Computed values

gaseous C4H14B2Cl6N2Si2 (SMILES C[Si](C)(Cl)[NH+]1[B-](Cl)(Cl)[NH+]([Si](C)(C)Cl)[B-]1(Cl)Cl) (from the crystal with space group Pbca, 4 formula units per primitive cell) was studied in rev-vdW-DF2, where its mean Si–N bond distance equals 1.824 Å.